Calculated properties

Q: What does r²SCAN give for Sc5O7 (C2/m, #12)?
A: The electronic density of states at the Fermi level N(EF) is 0.12 per eV per atom.

Q: What does r2SCAN+rVV10 give for C16H19IO3S (P-1, #2)?
A: The abs(CQ) for I is 1793 MHz and the highest zero-field quadrupole resonance frequency of the I nuclei is 538 MHz.

Task: estimate the HSE result for Co4LuBaO7 (Pna2_1, #33).
Answer: calculated Eg (direct) 1.97 eV

Q: What does r²SCAN give for RuCoLaP2 (I-4m2, #119)?
A: The formation energy from the elements is -1.1 eV atom⁻¹.